Relaxed structures from a DFT study of Ru on Al's site at the antiphase boundary on (110) in IrAl (Pm-3m)

They can include metastable forms and reference structures, such as a clean host or a free molecule. Learned potentials proposed many of the starting structures, and made any amorphous part.

A guest at one site (Al65Ir66Ru, net moment 1.8 μB), relaxed in r2SCAN:
132
Lattice="0 8.4674 0 -8.9811 0 0 -1.4968 0.7234 23.4705" pbc="T T T"
Ir -8.978 1.73 0.927
Ir -5.985 1.731 0.926
Ir -2.991 1.731 0.926
Al -7.481 3.848 0.935
Al -4.487 3.848 0.934
Al -1.494 3.847 0.935
Ir -8.978 5.965 0.927
Ir -5.984 5.965 0.926
Ir -2.991 5.965 0.927
Al -7.481 8.081 0.936
Al -4.487 8.081 0.935
Al -1.494 8.081 0.935
Ir -8.978 3.845 3.033
Ir -5.985 3.844 3.032
Ir -2.991 3.844 3.033
Ir -8.979 8.075 3.036
Ir -5.984 8.078 3.034
Ir -2.992 8.077 3.034
Al -7.481 1.725 3.055
Al -4.488 1.726 3.053
Al -1.495 1.725 3.055
Al -7.482 5.96 3.057
Al -4.488 5.96 3.056
Al -1.495 5.959 3.058
Ir -8.979 1.717 5.136
Ir -5.983 1.719 5.139
Ir -2.994 1.718 5.139
Ir -8.979 5.951 5.147
Ir -5.985 5.953 5.141
Ir -2.992 5.953 5.142
Al -7.481 3.834 5.175
Al -4.488 3.835 5.175
Al -1.496 3.834 5.175
Al -7.48 8.068 5.179
Al -4.488 8.067 5.183
Al -1.497 8.068 5.179
Ir -8.979 3.809 7.233
Ir -5.983 3.819 7.239
Ir -2.994 3.82 7.238
Ir -8.979 8.065 7.243
Ir -5.988 8.053 7.246
Ir -2.989 8.053 7.246
Al -7.469 1.709 7.302
Al -4.488 1.704 7.322
Al -1.508 1.709 7.3
Al -7.483 5.939 7.314
Al -4.488 5.942 7.317
Al -1.494 5.939 7.313
Ir -8.982 1.677 9.32
Ir -5.993 1.588 9.369
Ir -2.982 1.589 9.368
Al -4.488 3.744 9.441
Al -7.461 3.768 9.438
Al -1.516 3.77 9.437
Ir -8.979 5.821 9.356
Ir -5.985 5.829 9.36
Ir -2.992 5.83 9.36
Al -7.491 7.973 9.45
Al -1.487 7.973 9.45
Al -4.487 7.984 9.456
Ru -8.972 0.404 11.516
Al -5.999 0.451 11.658
Al -2.972 0.453 11.657
Ir -7.486 2.611 11.736
Ir -4.488 2.611 11.738
Ir -1.483 2.611 11.731
Al -8.975 4.682 11.652
Al -5.969 4.68 11.65
Al -3.003 4.681 11.65
Ir -4.484 6.843 11.746
Ir -7.456 6.795 11.784
Ir -1.512 6.796 11.783
Al -8.977 2.466 13.78
Al -5.984 2.486 13.789
Al -2.988 2.486 13.786
Al -8.976 6.718 13.812
Al -5.97 6.715 13.806
Al -3.001 6.714 13.805
Ir -7.473 4.604 13.858
Ir -4.485 4.6 13.868
Ir -1.499 4.602 13.857
Ir -7.475 8.833 13.863
Ir -4.486 8.844 13.861
Ir -1.496 8.834 13.86
Al -8.976 4.587 15.918
Al -5.984 4.587 15.927
Al -2.987 4.587 15.927
Al -8.977 8.823 15.923
Al -5.986 8.822 15.924
Al -2.985 8.822 15.922
Ir -7.48 2.475 15.959
Ir -4.485 2.47 15.964
Ir -1.491 2.475 15.959
Ir -7.478 6.699 15.971
Ir -4.485 6.704 15.968
Ir -1.493 6.699 15.97
Al -8.977 2.464 18.046
Al -5.984 2.464 18.046
Al -2.988 2.464 18.046
Al -8.977 6.697 18.05
Ir -7.48 4.579 18.071
Ir -4.486 4.579 18.07
Ir -1.492 4.578 18.071
Al -5.983 6.697 18.052
Al -2.989 6.697 18.051
Ir -7.479 8.815 18.068
Ir -4.486 8.813 18.068
Ir -1.492 8.815 18.068
Ir -7.48 2.459 20.177
Ir -4.487 2.459 20.176
Ir -1.493 2.459 20.177
Al -8.977 4.576 20.168
Al -5.983 4.576 20.168
Al -2.99 4.576 20.168
Ir -7.48 6.693 20.178
Ir -4.487 6.693 20.178
Ir -1.493 6.694 20.178
Al -8.977 8.811 20.168
Al -5.983 8.811 20.167
Al -2.99 8.811 20.168
Al -8.978 2.457 22.286
Al -5.984 2.457 22.286
Al -2.991 2.457 22.286
Ir -7.481 4.574 22.287
Ir -4.487 4.573 22.287
Ir -1.493 4.574 22.287
Al -8.978 6.691 22.288
Al -5.984 6.691 22.287
Al -2.991 6.691 22.288
Ir -7.481 8.808 22.287
Ir -4.487 8.807 22.287
Ir -1.493 8.808 22.287

A guest at one site (Al65Ir66Ru, net moment 2.7 μB), relaxed in r2SCAN:
132
Lattice="0 8.4674 0 -8.9811 0 0 -1.4968 0.7234 23.4705" pbc="T T T"
Ir -8.978 1.731 0.929
Ir -5.984 1.731 0.928
Ir -2.99 1.73 0.928
Al -7.481 3.847 0.936
Al -4.487 3.847 0.936
Al -1.494 3.847 0.936
Ir -8.978 5.965 0.928
Ir -5.984 5.964 0.928
Ir -2.99 5.964 0.928
Al -7.481 8.081 0.937
Al -4.487 8.081 0.937
Al -1.494 8.081 0.937
Ir -8.978 3.844 3.034
Ir -5.984 3.844 3.032
Ir -2.991 3.843 3.033
Ir -8.978 8.078 3.034
Ir -5.984 8.077 3.034
Ir -2.991 8.077 3.034
Al -7.481 1.726 3.056
Al -4.487 1.726 3.055
Al -1.494 1.726 3.057
Al -7.482 5.96 3.056
Al -4.487 5.96 3.056
Al -1.493 5.96 3.057
Ir -8.978 1.718 5.139
Ir -5.984 1.719 5.138
Ir -2.992 1.719 5.138
Ir -8.978 5.953 5.142
Ir -5.985 5.953 5.138
Ir -2.99 5.953 5.138
Al -7.481 3.834 5.176
Al -4.487 3.835 5.173
Al -1.494 3.834 5.176
Al -7.481 8.068 5.178
Al -4.487 8.069 5.178
Al -1.494 8.068 5.178
Ir -8.978 3.816 7.24
Ir -5.983 3.817 7.233
Ir -2.991 3.817 7.234
Ir -8.978 8.051 7.244
Ir -5.983 8.054 7.238
Ir -2.991 8.055 7.239
Al -7.481 1.704 7.308
Al -4.487 1.706 7.318
Al -1.494 1.703 7.309
Al -7.481 5.939 7.315
Al -4.486 5.94 7.303
Al -1.493 5.939 7.315
Ir -8.979 1.589 9.36
Ir -6.003 1.596 9.363
Ir -2.972 1.597 9.365
Al -4.487 3.739 9.437
Al -7.472 3.754 9.426
Al -1.503 3.755 9.425
Ir -8.978 5.819 9.368
Ir -5.974 5.827 9.351
Ir -2.998 5.829 9.352
Al -7.48 7.974 9.446
Al -4.488 7.988 9.432
Al -1.495 7.975 9.446
Al -8.976 0.444 11.648
Al -5.977 0.447 11.641
Al -2.995 0.446 11.642
Al -5.965 4.702 11.635
Al -3.006 4.702 11.636
Ir -7.427 2.617 11.7
Ir -4.486 2.611 11.75
Ir -1.54 2.617 11.696
Al -8.976 4.695 11.65
Ir -7.472 6.843 11.739
Ir -4.488 6.85 11.732
Ir -1.498 6.843 11.737
Ru -8.978 2.485 13.733
Al -5.972 2.481 13.799
Al -3 2.481 13.798
Ir -7.451 4.618 13.848
Ir -1.524 4.619 13.847
Al -8.977 6.713 13.787
Al -5.974 6.719 13.79
Al -2.999 6.719 13.788
Ir -4.487 4.615 13.862
Ir -7.462 8.817 13.864
Ir -4.486 8.834 13.864
Ir -1.511 8.817 13.864
Al -8.978 4.577 15.913
Al -5.982 4.591 15.935
Al -2.992 4.59 15.934
Al -8.977 8.822 15.928
Al -5.979 8.814 15.936
Al -2.994 8.814 15.936
Ir -7.461 2.465 15.974
Ir -4.487 2.47 15.972
Ir -1.513 2.465 15.975
Ir -7.479 6.699 15.967
Ir -4.487 6.702 15.971
Ir -1.495 6.699 15.966
Al -8.978 2.462 18.05
Al -8.977 6.695 18.048
Al -5.984 2.462 18.057
Al -2.989 2.462 18.057
Ir -7.482 4.582 18.076
Ir -4.487 4.579 18.076
Ir -1.492 4.582 18.076
Al -5.986 6.695 18.053
Al -2.988 6.695 18.053
Ir -7.481 8.808 18.079
Ir -4.487 8.81 18.078
Ir -1.492 8.808 18.078
Ir -7.481 2.458 20.182
Ir -4.487 2.458 20.181
Ir -1.493 2.458 20.182
Al -8.978 4.575 20.172
Al -5.985 4.576 20.172
Al -2.989 4.575 20.172
Ir -7.481 6.692 20.183
Ir -4.487 6.691 20.181
Ir -1.493 6.692 20.183
Al -8.978 8.809 20.173
Al -5.984 8.808 20.174
Al -2.989 8.808 20.173
Al -8.978 2.456 22.29
Al -5.984 2.456 22.29
Al -2.99 2.456 22.29
Ir -7.481 4.573 22.29
Ir -4.487 4.572 22.289
Ir -1.493 4.573 22.291
Al -8.978 6.69 22.29
Al -5.984 6.69 22.29
Al -2.99 6.689 22.29
Ir -7.481 8.807 22.291
Ir -4.487 8.806 22.289
Ir -1.493 8.807 22.291

A guest at one site (Al65Ir66Ru, net moment 3.3 μB), relaxed in r2SCAN:
132
Lattice="0 8.4674 0 -8.9811 0 0 -1.4968 0.7234 23.4705" pbc="T T T"
Ir -8.978 1.73 0.933
Ir -5.984 1.73 0.933
Ir -2.991 1.73 0.931
Al -7.481 3.847 0.94
Al -4.487 3.847 0.94
Al -1.493 3.847 0.94
Ir -8.978 5.965 0.933
Ir -5.984 5.965 0.933
Ir -2.991 5.964 0.932
Al -7.481 8.081 0.941
Al -4.487 8.08 0.941
Al -1.494 8.081 0.941
Ir -8.978 3.844 3.037
Ir -5.984 3.844 3.037
Ir -2.991 3.844 3.036
Ir -8.978 8.078 3.037
Ir -5.984 8.078 3.037
Ir -2.991 8.077 3.037
Al -7.481 1.726 3.059
Al -4.488 1.726 3.059
Al -1.494 1.726 3.059
Al -7.481 5.96 3.059
Al -4.488 5.96 3.059
Al -1.494 5.96 3.059
Ir -8.978 1.72 5.141
Ir -5.985 1.719 5.14
Ir -2.991 1.719 5.14
Ir -8.978 5.953 5.141
Ir -5.985 5.953 5.141
Ir -2.991 5.952 5.141
Al -7.482 3.835 5.179
Al -4.488 3.835 5.179
Al -1.494 3.835 5.179
Al -7.481 8.069 5.179
Al -4.488 8.068 5.179
Al -1.494 8.069 5.179
Ir -8.979 3.819 7.24
Ir -5.985 3.818 7.238
Ir -2.99 3.818 7.239
Ir -8.978 8.053 7.239
Ir -5.985 8.051 7.238
Ir -2.991 8.052 7.238
Al -7.481 1.706 7.312
Al -4.487 1.706 7.309
Al -1.494 1.706 7.313
Al -7.482 5.94 7.313
Al -4.487 5.94 7.312
Al -1.493 5.94 7.314
Ir -8.978 1.589 9.359
Ir -5.981 1.59 9.354
Ir -2.993 1.591 9.356
Al -7.482 3.744 9.443
Al -4.488 3.747 9.438
Al -1.493 3.746 9.443
Ir -8.977 5.823 9.363
Ir -5.986 5.821 9.356
Ir -2.989 5.823 9.357
Al -7.479 7.98 9.438
Al -4.488 7.977 9.437
Al -1.496 7.98 9.438
Al -8.976 0.449 11.634
Al -5.979 0.454 11.636
Al -2.993 0.454 11.637
Al -8.976 4.687 11.649
Al -5.987 4.686 11.643
Al -2.985 4.687 11.644
Ir -7.481 2.612 11.726
Ir -4.486 2.611 11.722
Ir -1.492 2.612 11.724
Ir -7.474 6.842 11.722
Ir -4.487 6.841 11.725
Ir -1.497 6.843 11.722
Al -8.977 2.498 13.775
Al -5.975 2.495 13.77
Al -2.997 2.495 13.77
Ir -7.474 4.613 13.845
Ir -4.486 4.611 13.847
Ir -1.497 4.613 13.844
Al -8.976 6.718 13.773
Al -5.976 6.716 13.774
Al -2.996 6.716 13.773
Ir -7.454 8.846 13.823
Ir -4.485 8.842 13.848
Ir -1.516 8.845 13.821
Al -8.977 4.584 15.919
Al -5.975 4.588 15.921
Al -2.998 4.588 15.921
Ru -8.977 8.821 15.931
Al -5.979 8.821 15.924
Al -2.993 8.821 15.924
Ir -7.45 2.497 15.952
Ir -4.487 2.475 15.959
Ir -1.523 2.497 15.95
Ir -7.457 6.675 15.958
Ir -4.486 6.701 15.96
Ir -1.515 6.675 15.957
Al -8.977 2.456 18.043
Al -5.979 2.464 18.055
Al -2.994 2.464 18.055
Ir -7.479 4.576 18.079
Ir -4.487 4.576 18.078
Ir -1.494 4.575 18.079
Al -8.977 6.693 18.051
Al -5.978 6.688 18.056
Al -2.995 6.688 18.056
Ir -7.455 8.805 18.106
Ir -4.487 8.811 18.076
Ir -1.518 8.805 18.106
Ir -7.481 2.461 20.189
Ir -4.487 2.459 20.186
Ir -1.493 2.461 20.189
Al -8.977 4.573 20.172
Al -5.986 4.573 20.176
Al -2.988 4.573 20.176
Ir -7.48 6.685 20.192
Ir -4.487 6.687 20.187
Ir -1.494 6.685 20.192
Al -8.978 8.807 20.183
Al -5.979 8.807 20.183
Al -2.994 8.807 20.183
Al -8.978 2.455 22.293
Al -5.985 2.456 22.293
Al -2.989 2.456 22.293
Ir -7.482 4.572 22.297
Ir -4.487 4.572 22.294
Ir -1.493 4.572 22.297
Al -8.978 6.688 22.294
Al -5.984 6.688 22.295
Al -2.99 6.688 22.294
Ir -7.48 8.806 22.298
Ir -4.487 8.806 22.295
Ir -1.494 8.806 22.298

A guest at one site (Al65Ir66Ru), relaxed in r2SCAN:
132
Lattice="0 8.4674 0 -8.9811 0 0 -1.4968 0.7234 23.4705" pbc="T T T"
Ir -8.976 1.734 0.937
Ir -5.986 1.734 0.937
Ir -2.99 1.733 0.936
Al -7.481 3.846 0.933
Al -4.492 3.846 0.94
Al -1.489 3.846 0.94
Ir -8.976 5.958 0.94
Ir -5.986 5.959 0.939
Ir -2.991 5.96 0.937
Al -7.481 8.079 0.944
Al -4.481 8.08 0.95
Al -1.5 8.08 0.948
Ir -8.977 3.844 3.042
Ir -5.986 3.843 3.042
Ir -2.991 3.843 3.04
Ir -8.979 8.078 3.043
Ir -5.984 8.077 3.043
Ir -2.991 8.077 3.042
Al -7.482 1.726 3.059
Al -4.49 1.727 3.059
Al -1.492 1.727 3.059
Al -7.482 5.959 3.06
Al -4.49 5.958 3.06
Al -1.492 5.958 3.06
Ir -8.979 1.719 5.146
Ir -5.985 1.719 5.146
Ir -2.992 1.718 5.144
Ir -8.979 5.953 5.147
Ir -5.985 5.953 5.146
Ir -2.992 5.953 5.145
Al -7.482 3.834 5.183
Al -4.488 3.835 5.182
Al -1.495 3.835 5.182
Al -7.482 8.069 5.184
Al -4.489 8.069 5.184
Al -1.494 8.068 5.184
Ir -8.979 3.818 7.245
Ir -5.985 3.818 7.245
Ir -2.992 3.818 7.243
Ir -8.979 8.052 7.245
Ir -5.985 8.052 7.245
Ir -2.991 8.052 7.245
Al -7.482 1.706 7.317
Al -4.488 1.706 7.316
Al -1.494 1.706 7.316
Al -7.482 5.939 7.317
Al -4.488 5.939 7.317
Al -1.495 5.939 7.317
Ir -8.979 1.588 9.365
Ir -5.985 1.588 9.363
Ir -2.99 1.588 9.363
Al -7.482 3.744 9.448
Al -4.488 3.743 9.448
Al -1.495 3.744 9.448
Ir -8.979 5.821 9.364
Ir -5.984 5.821 9.364
Ir -2.991 5.821 9.364
Al -7.481 7.976 9.448
Al -4.488 7.977 9.447
Al -1.494 7.977 9.449
Al -2.989 0.45 11.649
Al -5.983 0.45 11.649
Al -8.977 0.45 11.65
Ir -7.48 2.607 11.734
Ir -4.487 2.605 11.735
Ir -1.493 2.607 11.733
Al -8.977 4.685 11.652
Al -5.982 4.684 11.652
Al -2.99 4.684 11.652
Ir -7.479 6.839 11.734
Ir -4.487 6.839 11.734
Ir -1.492 6.839 11.734
Al -8.977 2.488 13.783
Al -5.985 2.489 13.783
Al -2.987 2.488 13.783
Al -8.977 6.72 13.783
Al -5.985 6.72 13.783
Al -2.987 6.719 13.783
Ir -4.486 8.842 13.85
Ir -1.492 8.843 13.85
Ir -7.48 4.609 13.852
Ir -4.485 4.609 13.853
Ir -1.49 4.609 13.852
Ir -7.479 8.843 13.85
Ir -7.482 2.478 15.948
Ir -4.486 2.476 15.949
Ir -1.49 2.477 15.948
Al -8.976 4.592 15.924
Al -5.987 4.591 15.917
Al -2.984 4.591 15.916
Ir -7.481 6.704 15.949
Ir -4.486 6.703 15.95
Ir -1.491 6.704 15.948
Al -8.976 8.825 15.912
Al -5.975 8.825 15.909
Al -2.996 8.825 15.908
Al -5.978 2.47 18.035
Al -2.994 2.469 18.035
Al -5.979 6.693 18.037
Al -2.993 6.693 18.037
Ir -7.45 8.815 18.028
Ir -1.521 8.814 18.028
Al -8.976 2.44 18.068
Ir -7.481 4.582 18.054
Ir -4.486 4.581 18.055
Ir -1.491 4.581 18.053
Al -8.976 6.724 18.071
Ir -4.486 8.813 18.064
Ir -7.446 2.49 20.17
Ir -4.487 2.459 20.175
Ir -1.528 2.49 20.169
Al -8.977 4.574 20.167
Al -5.97 4.576 20.166
Al -3.003 4.576 20.167
Ir -7.449 6.66 20.177
Ir -4.486 6.691 20.176
Ir -1.523 6.66 20.176
Ru -8.977 8.811 20.167
Al -6.016 8.809 20.167
Al -2.956 8.809 20.168
Al -8.978 2.422 22.253
Al -5.981 2.459 22.293
Al -2.993 2.459 22.293
Ir -7.483 4.57 22.301
Ir -4.487 4.571 22.298
Ir -1.49 4.57 22.3
Al -8.978 6.715 22.26
Al -5.98 6.682 22.295
Al -2.993 6.682 22.295
Ir -7.449 8.801 22.326
Ir -4.487 8.805 22.29
Ir -1.524 8.801 22.327

A guest at one site (Al65Ir66Ru), relaxed in r2SCAN:
132
Lattice="0 8.4674 0 -8.9811 0 0 -1.4968 0.7234 23.4705" pbc="T T T"
Ir -2.99 1.731 0.93
Al -7.481 3.816 0.905
Al -4.484 3.851 0.942
Al -1.497 3.851 0.942
Ir -8.976 5.963 0.941
Ir -5.987 5.963 0.942
Ir -2.991 5.964 0.939
Al -7.481 8.106 0.91
Al -4.483 8.074 0.945
Al -1.498 8.074 0.945
Ir -9.008 1.728 0.967
Ir -5.954 1.728 0.967
Ir -8.976 3.847 3.045
Ir -5.986 3.846 3.045
Ir -2.991 3.846 3.044
Ir -8.977 8.072 3.047
Ir -5.986 8.072 3.047
Ir -2.991 8.074 3.045
Al -7.482 1.725 3.067
Al -4.481 1.725 3.071
Al -1.501 1.725 3.07
Al -7.481 5.958 3.055
Al -4.493 5.959 3.062
Al -1.489 5.959 3.062
Ir -8.977 5.952 5.15
Ir -5.987 5.951 5.15
Ir -2.992 5.952 5.148
Ir -8.979 1.718 5.151
Ir -5.985 1.717 5.151
Ir -2.991 1.718 5.15
Al -7.482 3.834 5.182
Al -4.49 3.835 5.182
Al -1.492 3.835 5.182
Al -7.482 8.067 5.183
Al -4.49 8.066 5.183
Al -1.492 8.066 5.183
Ir -8.979 3.817 7.247
Ir -5.985 3.817 7.247
Ir -2.991 3.816 7.245
Ir -8.979 8.05 7.247
Ir -5.985 8.05 7.247
Ir -2.992 8.051 7.246
Al -7.482 1.705 7.32
Al -4.488 1.705 7.319
Al -1.494 1.704 7.32
Al -7.482 5.938 7.318
Al -4.488 5.938 7.318
Al -1.494 5.938 7.317
Ir -8.978 1.586 9.367
Ir -5.984 1.586 9.366
Ir -2.991 1.586 9.367
Al -7.481 3.742 9.448
Al -4.488 3.743 9.448
Al -1.495 3.742 9.449
Ir -8.979 5.82 9.365
Ir -5.984 5.821 9.366
Ir -2.989 5.82 9.365
Al -7.481 7.975 9.449
Al -4.488 7.975 9.449
Al -1.495 7.976 9.449
Al -8.977 0.448 11.654
Al -5.982 0.449 11.653
Al -2.989 0.448 11.654
Ir -7.48 2.605 11.734
Ir -4.486 2.604 11.735
Ir -1.493 2.605 11.736
Al -8.977 4.683 11.653
Al -5.982 4.682 11.653
Al -2.989 4.683 11.652
Ir -7.479 6.838 11.736
Ir -4.488 6.838 11.737
Ir -1.493 6.837 11.735
Al -8.976 2.486 13.781
Al -5.983 2.486 13.781
Al -2.989 2.486 13.782
Al -8.977 6.72 13.783
Al -5.983 6.72 13.785
Al -2.989 6.72 13.784
Ir -7.479 4.608 13.854
Ir -4.485 4.607 13.856
Ir -1.492 4.608 13.854
Ir -7.479 8.841 13.855
Ir -4.486 8.842 13.856
Ir -1.492 8.841 13.854
Al -8.976 4.591 15.919
Al -5.985 4.592 15.919
Al -2.987 4.592 15.919
Al -8.976 8.824 15.919
Al -5.985 8.823 15.919
Al -2.987 8.823 15.919
Ir -7.479 2.473 15.95
Ir -4.486 2.472 15.952
Ir -1.492 2.473 15.95
Ir -7.481 6.706 15.952
Ir -4.485 6.706 15.954
Ir -1.49 6.707 15.952
Al -8.976 2.466 18.034
Al -5.976 2.465 18.032
Al -2.996 2.465 18.031
Al -8.977 6.7 18.047
Al -5.988 6.699 18.039
Al -2.984 6.699 18.039
Ir -7.482 4.586 18.055
Ir -4.486 4.584 18.057
Ir -1.491 4.586 18.055
Ir -7.482 8.811 18.057
Ir -4.486 8.812 18.058
Ir -1.491 8.811 18.057
Ir -7.45 2.463 20.134
Ir -1.523 2.463 20.135
Ir -4.487 2.46 20.172
Al -8.977 4.552 20.192
Al -5.979 4.584 20.157
Al -2.994 4.584 20.157
Ir -7.483 6.695 20.161
Ir -4.486 6.694 20.163
Ir -1.49 6.695 20.16
Al -8.977 8.842 20.197
Al -5.98 8.807 20.159
Al -2.993 8.807 20.159
Ru -8.977 2.457 22.286
Al -6.019 2.457 22.286
Al -2.955 2.457 22.286
Ir -7.448 4.607 22.283
Ir -4.487 4.574 22.286
Ir -1.527 4.607 22.282
Al -8.977 6.691 22.286
Al -5.97 6.691 22.286
Al -3.004 6.691 22.287
Ir -7.447 8.775 22.291
Ir -4.487 8.807 22.286
Ir -1.526 8.774 22.289
